Q: What does DFT-r2SCAN give for Cd_i migration in ZrN (space group Fm-3m)?
A: The QB(Cd, TS) from Bader charge analysis is 0.51 e, the m_Cd at the TS is 0 μ_B, the relaxation volume ΔV_rel at the transition state is 28.7 Å³, the d_min(Cd-N) at the TS is 2.00 angstrom and the d_min(Cd-Zr) at the TS is 2.36 angstrom.

Task: estimate the DFT-r2SCAN result for cleavage through a sheet of Cd on Al sites in the (10-10) plane of AlN (space group P63mc) (wurtzite structure, 1.62 Cd per nm² or 1 per 4 primitive cells of the plane, neutral cell, cut between atomic planes 1.79 Å apart, with Al and N outermost on both sides, with Cd in the crystal before cleaving).
Answer: q_Bader(Cd) 0.99 e, d_min(Cd-N) 2.139 angstrom, local magnetic moment on Cd 0.07 μ_B and expansion perpendicular to the sheet 0.10 angstrom